PdMg5 (P31m) | HISS | N(E) within ~0.4 eV of E_F 0.319 states/eV per atom
Ga3Co5 (Cmmm), neutral Co-site vacancy (V_Co) (site 2 of 3), 32-atom simulation cell, Co-rich chemical potentials | DFT-PBEsol | defect formation enthalpy ΔH_f 0.42 eV
Bi2O2S (100) (Pnnm), film 7.6 angstroms in thickness | DFT (LDA) | calculated minimum vertical band gap 1.586 eV
La2PdCuGe2 (P-6m2), neutral Ge vacancy (next to 3 Pd), 24-atom cell, from the pure elements | MACE-MPA-0 (machine-learned potential) (remark: doubtful: the cell's symmetry or starting geometry may have kept it from a lower structure) | defect formation enthalpy ΔH_f 2.46 eV
Zr2TiSnTe8 (P2/m) | DFT (LDA) | N(E) within ~0.4 eV of E_F 0.449 states/eV per atom
SnZn2Se4 (P-42m), neutral Zn interstitial (Zn_i), relative to the pure elements, supercell of 28 atoms | DFT-PBEsol | defect formation enthalpy ΔH_f -0.05 eV
PtPdCaGe2 (Cmme), In-for-Ge substitution (In_Ge) (5-fold site), 1 out of 12 | DFT-r2SCAN | lattice parameter along the a axis 6.272 Å | lattice constant b 6.180 Å | c-axis length 9.886 Å | mean dopant-site bond length (CN = 5) 2.686 Å | relative change in mean atomic volume 1.950 %
AuPt3 (110) (Pmmm), film 11.4 angstroms in thickness | WC | E_vac − E_F 5.75 eV
SnGe3STe3 (Pm) | SG4 | G_H 29.11 GPa | Hill Young's modulus E_H 71.80 GPa | VRH Poisson's ratio 0.233 | polycrystalline longitudinal sound velocity 3.704 km/s | polycrystalline transverse sound velocity 2.185 km/s | Debye temperature (elastic) 244.7 K
Zr5Te6 (P-3m1), Na-for-Zr substitution (Na_Zr) (site 1 of 4), 1 out of 15 | MS1 (remark: doubtful: it includes the strain energy of another functional's geometry) | substitution energy E_sub 1.51 eV
Al2Fe3Ge (10-10) (P63/mmc), film 8.4 angstroms in thickness | DFT-r2SCAN | N(E) within ~0.2 eV of E_F 0.525 states/eV per atom | spin polarization near the Fermi level -38.41 % | largest local spin magnetic moment μ_spin 2.747 Bohr magnetons
Al6CuIrTi (P4mm), neutral Ti on the Ir site (Ti_Ir), relative to the pure elements, supercell of 36 atoms | DFT (LDA) | defect formation enthalpy ΔH_f 2.83 eV
InSc2N, thin film exposing the (10-10) face, ~14 Å thick, indexed on the ordered crystal's axes, outermost In replaced by Al | DFT-HSE06 | E_vac − E_F 3.32 eV
Ga8Te4SeS3 (Pm), neutral Ga interstitial (Ga_i), relative to the pure elements, supercell of 32 atoms | r²SCAN+D3(BJ) (remark: doubtful) | defect formation enthalpy ΔH_f 1.65 eV
Nb2VAu2 (I4/mmm), (001) surface, 7.6 Å film | DFT-HSE06 (remark: doubtful) | N(E) within ~0.2 eV of E_F 0.779 states/eV per atom
MoVF6 (P4/mmm) | PET-OMat-S (machine-learned potential) | volume 16.8 Å³/atom